First-principles data

## MgNiO2 (space group No. 47), -4.5% strain applied along the [001] axis
rigid-ion Morse (force field) results
highest zone-centre vibration of the computed cell: 742.4 cm⁻¹
energy relative to the unstrained cell: 19.32 meV/atom
uniaxial stress, positive in tension: -15.99 GPa

## NaAg2BiBrCl5 (space group P1)
r2SCAN results
highest zone-centre vibration of the computed cell: 243.1 cm⁻¹
energy of mixing from NaAg2BiBr6 and NaAg2BiCl6 in the R3 structure: 1.939 meV/atom

## cubic BZO (space group No. 221)
HSE06 results
highest zone-centre vibration of the computed cell: 811.7 cm⁻¹

## ZnSiP2 (zinc silicon phosphide) (space group No. 115)
r2SCAN results
highest zone-centre vibration of the computed cell: 512.1 cm⁻¹

## BaF3Fr (space group No. 161)
r2SCAN results
highest zone-centre vibration of the computed cell: 384.0 cm⁻¹

## InVO4 (indium vanadate) (space group No. 88)
PBEsol results
highest zone-centre vibration of the computed cell: 813.5 cm⁻¹

## cubic perovskite SrNbO3 (space group Pm-3m)
MACE-MPA-0 (machine-learned potential) results
highest zone-centre vibration of the computed cell: 704.6 cm⁻¹

## Cs2MgI2Cl2 (space group I4/mmm)
PBEsol+D3(BJ) results
highest zone-centre vibration of the computed cell: 228.5 cm⁻¹
energy of mixing from Cs2MgCl4 and Cs2MgI4 in the I4/mmm structure: -31.37 meV/atom

## BiO6SbSr2 (space group No. 148)
HSE06 results
highest zone-centre vibration of the computed cell: 699.6 cm⁻¹

## Ca2F2Se (space group No. 139)
PBEsol results
remark: doubtful: it relaxed to a cell whose proportions differ from the given one's by over 8%
highest zone-centre vibration of the computed cell: 392.9 cm⁻¹

## CaZn (space group P4/mmm), on the lattice of EuZn
PET-OMat-S (machine-learned potential) results
highest zone-centre vibration of the computed cell: 151.3 cm⁻¹

## Mg4S3Se2Zn (space group No. 8)
r2SCAN results
highest zone-centre vibration of the computed cell: 361.6 cm⁻¹
energy of mixing from Zn5S3Se2 and Mg5S3Se2 in the Cm structure: 11.24 meV/atom

## HgMg3STe3 (space group No. 38)
PBEsol results
highest zone-centre vibration of the computed cell: 318.3 cm⁻¹

## AgCrO2 (space group Cmcm)
PBEsol results
highest zone-centre vibration of the computed cell: 635.1 cm⁻¹
largest spin moment on one atom: 2.374 μB

## Cd2PbSSe2 (space group No. 8)
PBEsol results
highest zone-centre vibration of the computed cell: 272.2 cm⁻¹

## O11SbScTi4 (space group No. 8)
SevenNet-0+D3(BJ) (machine-learned potential) results
highest zone-centre vibration of the computed cell: 862.9 cm⁻¹

## Ag2AlBTe4 (space group I-4)
r2SCAN results
highest zone-centre vibration of the computed cell: 483.8 cm⁻¹

## Ga4Ge3O14Si (space group No. 166)
PBEsol results
highest zone-centre vibration of the computed cell: 954.7 cm⁻¹

## InGaTe2I2 (space group P1)
PET-OMat-S+D3(BJ) (machine-learned potential) results
highest zone-centre vibration of the computed cell: 229.6 cm⁻¹
energy of mixing from InTeI and GaTeI in the C2/m structure: 8.822 meV/atom

## Mg4Ra2S3Se3 (space group No. 5)
HSE06 results
highest zone-centre vibration of the computed cell: 313.8 cm⁻¹
energy of mixing from RaMg2S3 and RaMg2Se3 in the Immm structure: -0.008 meV/atom

## antiperovskite AlCLa3
PET-MAD-S 1.6 (machine-learned potential) results
highest zone-centre vibration of the computed cell: 427.5 cm⁻¹

## Bi2CaHf (space group No. 12)
PET-OMAD-S (machine-learned potential) results
highest zone-centre vibration of the computed cell: 175.8 cm⁻¹

## NaIrSeS (space group Cm)
HSE06 results
highest zone-centre vibration of the computed cell: 320.6 cm⁻¹
energy of mixing from NaIrS2 and NaIrSe2 in the R-3m structure: 10.33 meV/atom

## BaCa2O8Ta2 (space group No. 160)
r2SCAN results
highest zone-centre vibration of the computed cell: 959.4 cm⁻¹

## CaCd4Se4Te (space group No. 8)
r2SCAN results
highest zone-centre vibration of the computed cell: 203.3 cm⁻¹

## Al2Ta (space group No. 123)
PET-OMat-S (machine-learned potential) results
highest zone-centre vibration of the computed cell: 333.1 cm⁻¹

## CdMg5S6 (space group No. 8)
HSE06 results
highest zone-centre vibration of the computed cell: 346.4 cm⁻¹
energy of mixing from CdS and MgS in the F-43m structure: -0.170 meV/atom

## MgSnO3 (magnesium metastannate) (space group No. 38)
PBEsol results
highest zone-centre vibration of the computed cell: 738.6 cm⁻¹

## Pb2Sn2Se2TeS (space group Pmm2)
PET-OMat-S (machine-learned potential) results
highest zone-centre vibration of the computed cell: 186.1 cm⁻¹

## GdAg2Si2 (space group I4/mmm)
PET-OMat-S (machine-learned potential) results
highest zone-centre vibration of the computed cell: 460.5 cm⁻¹

## chalcopyrite CuGaTe2 (space group I-42d)
r²SCAN+D3(BJ) results
highest zone-centre vibration of the computed cell: 210.9 cm⁻¹

## Sr2PbO4 (space group Pbam)
PBEsol results
highest zone-centre vibration of the computed cell: 514.4 cm⁻¹